Calculated properties

1. gas-phase reaction Ga(OEt)3 → Ga(OEt)2 + OEt: a collision-limit estimate on PBE0-D3(BJ) (remark: not checked against measurements) upper-bound log10 k(p→∞) at 200 °C, with k in s⁻¹ -17.2, upper-bound log10 k(p→∞) at 300 °C, with k in s⁻¹ -10.5, upper-bound log10 k(p→∞) at 400 °C, with k in s⁻¹ -5.9